DFT-r2SCAN run on orthorhombic lithium titanium oxyphosphate, (100) slab, outermost layer O, subsurface O, Ti, O2P and O finished: outward relaxation of surface O atoms relative to the slab center = 0.03 angstrom
DFT-r2SCAN run on NiPdGe (P4/nmm, #129), (100) slab, outermost layer half a layer of NiPdGe, subsurface NiPdGe finished: outward relaxation of surface Ni atoms relative to the slab center = -0.17 angstrom, outward relaxation of surface Pd atoms relative to the slab center = -0.43 angstrom, outward relaxation of surface Ge atoms relative to the slab center = -0.05 angstrom
DFT-r2SCAN run on MoPt2-type WPt2, (011) slab, outermost layer Pt, subsurface W finished: outward relaxation of surface Pt atoms relative to the slab center = -0.06 angstrom
DFT-r2SCAN run on Ti3AuH3 (Pm-3n, #223), (110) slab, outermost layer half a layer of Au, subsurface TiH finished: outward relaxation of surface Au atoms relative to the slab center = -0.29 angstrom
DFT-r2SCAN run on La4Cu6MnS10 (P-1), (1-13) surface, ending in half a plane of S over half a plane of S and La finished: outward relaxation of surface S atoms relative to the slab center = -0.08 angstrom
DFT-r2SCAN run on SrCo2Ge2 (I4/mmm, #139), (103) slab, outermost layer Co, subsurface Ge finished: outward relaxation of surface Co atoms relative to the slab center = -0.44 angstrom
r2SCAN+U run on NaLaNiWO6 (P21/m, #11), (100) slab, outermost layer 2 O, subsurface O and LaNiW finished: outward relaxation of surface O atoms relative to the slab center = -0.05 angstrom
DFT-r2SCAN run on Mg4PdAu3 (R-3m, #166), (0001) slab, outermost layer half a layer of Au, subsurface Mg, Au and Mg finished: outward relaxation of surface Au atoms relative to the slab center = -0.39 angstrom
DFT-r2SCAN run on CaAu5 (F-43m, #216), (110) slab, outermost layer half a layer of Au, subsurface CaAu3 finished: outward relaxation of surface Au atoms relative to the slab center = -0.24 angstrom
DFT-r2SCAN run on ScGaO3 (P63cm), (10-10) surface, ending in O over ScGaO, O and ScGaO3 finished: outward relaxation of surface O atoms relative to the slab center = -0.01 angstrom
r2SCAN+rVV10 run on Sr3Ge2As4 (P21/c, #14), (010) slab, outermost layer Sr2As, subsurface As finished: outward relaxation of surface As atoms relative to the slab center = 0.11 angstrom
DFT-r2SCAN run on lanthanum copper oxysulfide (P4/nmm, #129), (101) slab, outermost layer La, subsurface CuO finished: outward relaxation of surface La atoms relative to the slab center = -0.08 angstrom
r2SCAN+U run on In2TiO3 (Pnma, #62), (101) slab, outermost layer In, subsurface In and O finished: outward relaxation of surface In atoms relative to the slab center = -0.03 angstrom
r2SCAN+U run on Sr2Co(PO4)2 (P21/c), (100) surface, ending in half a plane of Sr2O2 over PO finished: outward relaxation of surface Sr atoms relative to the slab center = -0.24 angstrom, outward relaxation of surface O atoms relative to the slab center = 0.12 angstrom
DFT-r2SCAN run on SrP7 (P21/c), (001) surface, ending in P over Sr finished: outward relaxation of surface P atoms relative to the slab center = 0.00 angstrom
DFT-r2SCAN run on BaMn2As2 (I4/mmm), (101) surface, ending in half a plane of Ba over Mn finished: outward relaxation of surface Ba atoms relative to the slab center = -0.43 angstrom